When Nb₁₂RuAu₃ [Pmmm] is calculated with DFT (r2SCAN), the average Bader volume per Nb atom is 15.9 Å³, the average Bader volume per Ru atom is 21.4 Å³ and the average Bader volume per Au atom is 22.8 Å³.
We ran DFT (r2SCAN) on PuB₄O₈ [C2/c] and found that its c-axis electron effective mass is 18 mₑ and its m_e*[010] is 23 mₑ.
When AgIn(BF₄)₂ [P3̄] is calculated with DFT (r2SCAN), the mean Bader effective charge Q_B of Ag is 0.86 e, the mean Bader effective charge Q_B of In is 0.98 e, the mean Bader effective charge Q_B of B is 2.52 e and the mean Bader effective charge Q_B of F is -0.86 e.
We ran r2SCAN+rVV10 on C₁₇H₁₈O [P1̄] and found that its C 2p orbital occupancy per atom is 2.9, its VBM-referenced center of mass of the occupied C 2p partial DOS is -4.44 eV, its H 1s orbital occupancy per atom is 0.7, its VBM-referenced center of mass of the occupied H 1s partial DOS is -5.10 eV, its O 2p orbital occupancy per atom is 4.6 and its VBM-referenced center of mass of the occupied O 2p partial DOS is -3.51 eV.
We ran DFT (r2SCAN) on ScPtCu₂ [Pmmn] and found that its unscreened plasma frequency is 4.65 eV, its root-mean-square Fermi velocity is 5.49 ×10⁵ m/s, its ρ_0 × λ is 13.3 ×10⁻¹⁶ Ω m², its minimum plasma frequency is 4.02 eV, its highest plasma frequency ω_p in any direction is 5.01 eV and its figure of merit ρλ along the optimal transport axis is 11.4 ×10⁻¹⁶ Ω m².
When CsSrCuI₄ [P2₁/m] is calculated with r2SCAN+rVV10, the ΔE_hull is 15 meV/atom, the atomisation energy per atom is 3.22 eV/atom, the density ρ is 4.75 g cm⁻³ and the SOC-corrected formation energy is -1.390 eV/atom.
When C17H18O5 [C2] is calculated with r2SCAN+rVV10, the volume per atom is 8.9 Å³/atom.
When BeAlH₅ [P2₁] is calculated with DFT (r2SCAN), the effective mass of electrons is 1.40 mₑ.
When LaWN₃ [Amm2] is calculated with DFT (r2SCAN), the density ρ is 9.16 g cm⁻³.
We ran DFT (r2SCAN) on Sr₂Pt₆SiAs [R3̄m] and found that its average Bader volume per Sr atom is 19.0 Å³, its average Bader volume per Pt atom is 23.8 Å³, its average Bader volume per Si atom is 8.9 Å³ and its average Bader volume per As atom is 15.3 Å³.
We ran DFT (r2SCAN) on antiperovskite Mn₄N and found that its mean Bader effective charge Q_B of Mn is 0.42 e and its mean Bader effective charge Q_B of N is -1.68 e.
When V₇Ni [I4/mmm] is calculated with DFT (r2SCAN), the unscreened plasma frequency is 3.74 eV, the root-mean-square Fermi velocity is 2.92 ×10⁵ m/s, the ρ_0 × λ is 11.3 ×10⁻¹⁶ Ω m², the minimum plasma frequency is 3.21 eV, the highest plasma frequency ω_p in any direction is 3.98 eV and the figure of merit ρλ along the optimal transport axis is 9.99 ×10⁻¹⁶ Ω m².
When VMoIrSi [F4̄3m] is calculated with DFT (r2SCAN), the DOS at the Fermi level (SOC included) is 0.24 per eV per atom.
When TiFeCo₂ [P4/mmm] is calculated with hybrid DFT (HSE06), the calculated electronic band gap is 0.00 eV.
When Lu₂PoO₂ [I4/mmm] is calculated with DFT (r2SCAN), the formation energy from the elements is -3.04 eV/atom.
When CsUO₂(NO₃)₃ [R3̄c] is calculated with hybrid DFT (HSE06), the calculated electronic band gap is 4.95 eV.
We ran DFT (r2SCAN) on ordered AgGa₀.₅Al₁.₅ [P2₁/m] and found that its first-neighbor distance r(Ag–Al) is 2.63 angstrom and its first-neighbor distance r(Ag–Ga) is 2.64 angstrom.
We ran r2SCAN+U on CrVO4 [P2/c] and found that its absolute value of eQV_zz/h at the vanadium nucleus is 4.75 MHz and its highest NQR transition frequency for V is 0.914 MHz.
We ran DFT (r2SCAN) on Sc₂MgIn₅ [Pbam] and found that its formation energy from the elements is -0.43 eV/atom.
We ran r2SCAN+rVV10 on Tl₂AgU₂Te₆ [C2/m] and found that its formation energy from the elements is -0.60 eV/atom.
We ran DFT (r2SCAN) on Y₃AlN [Pm3̄m] and found that its Y 4d orbital occupancy per atom is 1.9, its occupied Y 4d band centre relative to E_F is -2.31 eV, its Al 3p orbital occupancy per atom is 2.5, its occupied Al 3p band centre relative to E_F is -1.74 eV, its N 2p orbital occupancy per atom is 4.1 and its occupied N 2p band centre relative to E_F is -3.98 eV.
We ran DFT (r2SCAN) on Hf₂Pd₉Ag [P4/mmm] and found that its reflectance at 450 nm is 64 %, its reflectance at 550 nm is 61 %, its reflectance at 633 nm is 54 % and its reflectance at 650 nm is 53 %.
We ran DFT (r2SCAN) on MnCoAl₂ [P4/mmm] and found that its volume per atom is 12.5 Å³/atom.
When AgCoPdO₄ [Imma] is calculated with r2SCAN+U, the elastic stiffness C11 is 220 GPa, the elastic stiffness C12 is 127 GPa, the elastic stiffness C13 is 133 GPa, the elastic stiffness C22 is 301 GPa, the elastic stiffness C23 is 174 GPa and the elastic stiffness C33 is 227 GPa.
When V14FeRu [P4/mmm] is calculated with DFT (r2SCAN), the N(E_F) is 1.21 per eV per atom.
When ScZrAu2Ga2 [P-6m2] is calculated with DFT (r2SCAN), the reflectance at 450 nm is 45 %, the reflectance at 550 nm is 50 %, the reflectance at 633 nm is 51 % and the reflectance at 650 nm is 51 %.
When TiNb₄V [P1̄] is calculated with DFT (r2SCAN) (remark: metallic, and in good metals electrons carry most of the heat), the bulk modulus divided by modulus of rigidity is 4.98, the compressional wave velocity is 4.74 km s⁻¹, the transverse elastic wave velocity v_t is 1.89 km s⁻¹, the average sound speed v_avg is 2.14 km s⁻¹, the Debye temperature (Θ_D) is 246 K and the amorphous limit of the lattice thermal conductivity is 0.71 W m-1 K-1.
When VF5 [P212121] is calculated with r2SCAN+rVV10 shifted to the HSE06 gap, the energy at which direct absorption first reaches 1 per micrometre is 5.00 eV, the calculated absorption onset relative to the band gap is 0.02 eV, the energy at which direct absorption first reaches 10 per micrometre is 5.34 eV, the absorption coefficient at 589 nm from direct transitions is 0.00 per μm and the ideal solar cell efficiency for a 0.5 μm thick absorber with direct absorption only is 0.0 %.
When Rb₂LiSbS₄ [Fddd] is calculated with r2SCAN+rVV10, the mean Bader effective charge Q_B of Rb is 0.85 e, the mean Bader effective charge Q_B of Li is 0.87 e, the mean Bader effective charge Q_B of Sb is 1.62 e and the mean Bader effective charge Q_B of S is -1.05 e.
When CePd₂Zn₃ [P6/mmm] is calculated with DFT (r2SCAN), the ε_2^inter(3 eV) is 8.4 and the ε_2^inter(5 eV) is 7.2.
When K3Ce2ScS6 [C2/m] is calculated with r2SCAN+rVV10, the magnetization M is 0.17 Bohr magnetons per atom.
When CaVTeO₆ [P3̄1c] is calculated with DFT (r2SCAN), the V 3d orbital occupancy per atom is 2.9, the VBM-referenced center of mass of the occupied V 3d partial DOS is -3.65 eV, the Te 5s orbital occupancy per atom is 0.7, the VBM-referenced center of mass of the occupied Te 5s partial DOS is -10.63 eV, the Te 5p orbital occupancy per atom is 1.2 and the VBM-referenced center of mass of the occupied Te 5p partial DOS is -6.87 eV.